Q: What does HSE06 on r2SCAN geometries give for Sn replacing Si at an edge-type threading dislocation with an a-type Burgers vector in hexagonal silicon carbide (P63mc, No. 186) (4H polytype, b = 1/3⟨11-20⟩, line direction [0001], slip plane (1-100), lowest-energy core found, defect spacing 10.1 Å along the line) (remark: the same calculation in r2SCAN missed its lab check in Si; may not be converged with the cell's size; a better reconstructed core would probably bind less)?
A: The defect–dislocation binding energy for q = 0, positive for attraction is 2.40 eV.

Task: estimate the HSE06 on r2SCAN geometries result for B dopant replacing Si at the Frank partial bounding an intrinsic stacking fault in cubic silicon (Fd-3m, No. 227) (Burgers vector 1/3⟨111⟩, line along ⟨110⟩, fault plane (111), core structure: 5/7 ring, with every atom fourfold, one defect per 15.4 Å of line) (remark: the same calculation in r2SCAN missed its lab check).
Answer: defect–dislocation interaction energy, attraction counted as positive, Fermi energy 0.17 eV above the valence band edge 0.74 eV and defect–dislocation interaction energy, attraction counted as positive, Fermi energy 0.92 eV above the valence band edge 0.74 eV